tetragonal Nb$_{2}$IrPd (space group #123) | r2SCAN | mean Bader basin volume (Nb): 13.5 Å³ | mean Bader basin volume (Ir): 20.0 Å³ | mean Bader basin volume (Pd): 16.7 Å³
triclinic C$_{18}$H$_{26}$N$_{2}$O$_{20}$Yb$_{2}$ (space group #2) | r²SCAN+rVV10 | mean Bader basin volume (N): 15.0 Å³ | mean Bader basin volume (H): 3.4 Å³ | mean Bader basin volume (Yb): 11.8 Å³ | mean Bader basin volume (C): 8.1 Å³ | mean Bader basin volume (O): 16.8 Å³
Ir3PdSi4 (space group Pm) | r2SCAN | mean Bader basin volume (Ir): 19.7 Å³ | mean Bader basin volume (Pd): 16.6 Å³ | mean Bader basin volume (Si): 9.8 Å³
tetragonal ScCoC$_{2}$ (space group #129) | r2SCAN | mean Bader basin volume (Sc): 9.3 Å³ | mean Bader basin volume (Co): 9.9 Å³ | mean Bader basin volume (C): 10.4 Å³
RhAl4Ge (space group I41/amd) | r2SCAN | mean Bader basin volume (Rh): 38.2 Å³ | mean Bader basin volume (Al): 8.6 Å³ | mean Bader basin volume (Ge): 32.4 Å³
orthorhombic CaBiO$_{3}$ (space group #62) | r2SCAN | mean Bader basin volume (Ca): 11.5 Å³ | mean Bader basin volume (Bi): 17.4 Å³ | mean Bader basin volume (O): 15.1 Å³
orthorhombic C$_{2}$H$_{10}$CrN$_{2}$O$_{4}$ (space group #19) | r²SCAN+U+rVV10 | mean Bader basin volume (N): 13.4 Å³ | mean Bader basin volume (H): 3.8 Å³ | mean Bader basin volume (Cr): 7.4 Å³ | mean Bader basin volume (C): 7.7 Å³ | mean Bader basin volume (O): 18.4 Å³
Ti2Co2IrPtZn2 (space group P-4m2) | r2SCAN | mean Bader basin volume (Ti): 9.0 Å³ | mean Bader basin volume (Co): 13.0 Å³ | mean Bader basin volume (Ir): 20.9 Å³ | mean Bader basin volume (Pt): 21.0 Å³ | mean Bader basin volume (Zn): 11.2 Å³
orthorhombic Zr$_{2}$Ir$_{3}$Si$_{4}$ (space group #64) | r2SCAN | mean Bader basin volume (Zr): 13.5 Å³ | mean Bader basin volume (Ir): 21.1 Å³ | mean Bader basin volume (Si): 11.6 Å³
orthorhombic Sr$_{3}$Au$_{3}$Ge$_{2}$ (space group #63) | r2SCAN | mean Bader basin volume (Sr): 20.6 Å³ | mean Bader basin volume (Au): 33.4 Å³ | mean Bader basin volume (Ge): 27.8 Å³
NiAuGa4 (space group P4/mmm) | r2SCAN | mean Bader basin volume (Ni): 14.4 Å³ | mean Bader basin volume (Au): 24.6 Å³ | mean Bader basin volume (Ga): 15.3 Å³
monoclinic BaVS$_{3}$ (space group #9) | r2SCAN | mean Bader basin volume (Ba): 26.6 Å³ | mean Bader basin volume (V): 9.3 Å³ | mean Bader basin volume (S): 27.6 Å³
monoclinic Nd$_{2}$V$_{2}$O$_{4}$(SeO$_{3}$)$_{4}$·H$_{2}$O (space group #15) | r2SCAN | mean Bader basin volume (Nd): 15.7 Å³ | mean Bader basin volume (V): 6.9 Å³ | mean Bader basin volume (H): 2.5 Å³ | mean Bader basin volume (Se): 15.2 Å³ | mean Bader basin volume (O): 14.6 Å³
triclinic CuS$_{2}$O$_{7}$ (space group #2) | r²SCAN+U | mean Bader basin volume (Cu): 9.0 Å³ | mean Bader basin volume (S): 3.7 Å³ | mean Bader basin volume (O): 15.6 Å³
triclinic TcCl$_{2}$F$_{5}$ (space group #2) | r²SCAN+rVV10 | mean Bader basin volume (Tc): 9.5 Å³ | mean Bader basin volume (Cl): 27.7 Å³ | mean Bader basin volume (F): 15.4 Å³
orthorhombic Pd$_{2}$AgAu$_{5}$ (space group #55) | r2SCAN | mean Bader basin volume (Pd): 15.6 Å³ | mean Bader basin volume (Ag): 15.0 Å³ | mean Bader basin volume (Au): 17.6 Å³
Al3AsSe3 (space group Cm) | r²SCAN+rVV10 | mean Bader basin volume (Al): 6.7 Å³ | mean Bader basin volume (As): 37.4 Å³ | mean Bader basin volume (Se): 37.3 Å³
Au5Ge2Te7 (space group C2) | r²SCAN+rVV10 | mean Bader basin volume (Au): 28.6 Å³ | mean Bader basin volume (Ge): 21.9 Å³ | mean Bader basin volume (Te): 32.9 Å³
orthorhombic Ca$_{2}$Au$_{9}$Zn$_{3}$ (space group #21) | r2SCAN | mean Bader basin volume (Ca): 12.9 Å³ | mean Bader basin volume (Au): 21.9 Å³ | mean Bader basin volume (Zn): 12.4 Å³
orthorhombic ordered TaGa$_{0.5}$Al$_{0.5}$ (space group #63) | r2SCAN | mean Bader basin volume (Ta): 17.6 Å³ | mean Bader basin volume (Ga): 17.8 Å³ | mean Bader basin volume (Al): 11.9 Å³
rhombohedral Cs$_{2}$AlU$_{3}$O$_{12}$ (space group #166) | r2SCAN | mean Bader basin volume (Cs): 38.7 Å³ | mean Bader basin volume (Al): 3.2 Å³ | mean Bader basin volume (U): 14.1 Å³ | mean Bader basin volume (O): 15.7 Å³
monoclinic Sc$_{5}$Hf (space group #12) | r2SCAN | mean Bader basin volume (Sc): 18.6 Å³ | mean Bader basin volume (Hf): 51.8 Å³
orthorhombic Y$_{3}$RuO$_{7}$ (space group #38) | r2SCAN | mean Bader basin volume (Y): 12.4 Å³ | mean Bader basin volume (Ru): 9.7 Å³ | mean Bader basin volume (O): 13.3 Å³
orthorhombic TiNbPd$_{2}$ (space group #47) | r2SCAN | mean Bader basin volume (Ti): 10.7 Å³ | mean Bader basin volume (Nb): 14.8 Å³ | mean Bader basin volume (Pd): 18.7 Å³
monoclinic Ca$_{4}$IrCu (space group #15) | r2SCAN | mean Bader basin volume (Ca): 18.8 Å³ | mean Bader basin volume (Ir): 41.8 Å³ | mean Bader basin volume (Cu): 50.4 Å³
tetragonal Sr$_{2}$MgAg$_{3}$Zn$_{4}$ (space group #115) | r2SCAN | mean Bader basin volume (Sr): 20.1 Å³ | mean Bader basin volume (Mg): 8.9 Å³ | mean Bader basin volume (Ag): 27.1 Å³ | mean Bader basin volume (Zn): 22.5 Å³
rhombohedral Ta$_{2}$V$_{3}$Ga (space group #166) | r2SCAN | mean Bader basin volume (Ta): 17.9 Å³ | mean Bader basin volume (V): 12.6 Å³ | mean Bader basin volume (Ga): 16.0 Å³
rhombohedral BaCeO$_{3}$ (space group #167) | r2SCAN | mean Bader basin volume (Ba): 24.4 Å³ | mean Bader basin volume (Ce): 15.4 Å³ | mean Bader basin volume (O): 15.3 Å³
tetragonal Pd$_{9}$Sn$_{2}$Sb (space group #123) | r2SCAN | mean Bader basin volume (Pd): 16.1 Å³ | mean Bader basin volume (Sn): 15.6 Å³ | mean Bader basin volume (Sb): 17.1 Å³
orthorhombic ordered LaSb$_{0.25}$P$_{0.75}$ (space group #47) | r²SCAN+rVV10 | mean Bader basin volume (La): 23.0 Å³ | mean Bader basin volume (Sb): 40.7 Å³ | mean Bader basin volume (P): 34.4 Å³
tetragonal ordered Hf$_{2.5}$Ti$_{0.5}$In (space group #139) | r2SCAN | mean Bader basin volume (Hf): 21.3 Å³ | mean Bader basin volume (Ti): 14.1 Å³ | mean Bader basin volume (In): 25.5 Å³
monoclinic Cs$_{3}$KAu$_{3}$ (space group #12) | r2SCAN | mean Bader basin volume (Cs): 47.0 Å³ | mean Bader basin volume (K): 30.2 Å³ | mean Bader basin volume (Au): 49.2 Å³